Within r²SCAN, the (110) surface of tetragonal ZrZn2In [P4/mmm, tetragonal] is found to have a WF of 4.16 eV.

The (11-24) surface of NiAs-type TiSb was studied in GGA-PBEsol, where its WF equals 4.10 eV.

The (10-12) surface of hexagonal Hf5Ga3 [P6_3/mcm, hexagonal] was studied in r²SCAN, where its WF equals 4.16 eV.

The (11-23) surface of rhombohedral Zr3N2 [R-3c, rhombohedral] was studied in r²SCAN, where its WF equals 3.61 eV.

The (001) surface of Zr4Cd2O [C2/m] was studied in r²SCAN, where its WF equals 3.90 eV.

Within r²SCAN, the (001) surface of monoclinic TaV5C4 [C2/m, monoclinic] is found to have a WF of 3.40 eV.

The (111) surface of NiRhAs [P4/nmm] (no spin) was studied in r²SCAN, where its WF equals 4.92 eV.

Within r²SCAN, the (111) surface of tetragonal Hf2NbGe2 [P4/mbm, tetragonal] is found to have a WF of 4.23 eV.